PET-MAD-S 1.6 (machine-learned potential) gives AlB2-type YSi2 (remark: without LO-TO splitting) a highest zone-center phonon of 399 cm⁻¹.